Simulation summary

DFT-HSE06 predicts that KSrScCl6 [P-31c] has a calculated direct band gap of 5.80 eV and a calculated band-gap energy (incl. SOC) of 5.75 eV.
r2SCAN+U gives CoCrSbO6 [P42nm] a calculated direct band gap of 0.80 eV and a calculated band-gap energy (incl. SOC) of 0.72 eV.
DFT-HSE06 gives BiIn2CrO6 [R3] a calculated direct band gap of 3.50 eV and a calculated band-gap energy (incl. SOC) of 3.23 eV.
DFT-HSE06 gives K2GeI2Cl2 [I4/mmm] a calculated direct band gap of 1.98 eV, a calculated band-gap energy (incl. SOC) of 1.91 eV and a calculated minimum direct band gap with spin-orbit coupling of 1.91 eV.
DFT-HSE06 gives Na3Cd3ReO8 [R-3m] a calculated direct band gap of 2.91 eV, a calculated band-gap energy (incl. SOC) of 2.78 eV and a calculated minimum direct band gap with spin-orbit coupling of 2.85 eV.
r2SCAN+rVV10 gives ordered Cs0.5Li0.5LaSe2 [Cmcm] a calculated direct band gap of 2.06 eV.
r2SCAN+rVV10 predicts that C15H15NSe2 [P-1] has a calculated direct band gap of 3.01 eV.
DFT-HSE06 predicts that K5Se3 [I4/m] has a calculated direct band gap of 1.69 eV and a calculated band-gap energy (incl. SOC) of 1.55 eV.
DFT-HSE06 predicts that TlAgOsCl6 [C2] has a calculated direct band gap of 1.42 eV.
DFT-r2SCAN predicts that RbBiGeO4 [P2_1/m] has a calculated direct band gap of 3.80 eV and a calculated band-gap energy (incl. SOC) of 3.40 eV.
DFT-HSE06 gives C20H26CdN4O12S2 [P-1] a calculated direct band gap of 3.76 eV and a calculated band-gap energy (incl. SOC) of 3.73 eV.
DFT-HSE06 gives NiInTe2 [I-42d] a calculated direct band gap of 0.21 eV.